Calculated properties

- BN [No. 216], point defect Ti_B, charge 0, spin 1/2, about D2d symmetry, nucleus: B with 4 N at 1.53 to 1.58 Å, 2.61 Å from the atom with the most spin, mean of 4 alike: HSE06 hybrid DFT e²qQ/h for ¹¹B 0.32 MHz, η 0.66, N↑ − N↓ in the atom's Voronoi cell 0.002 electrons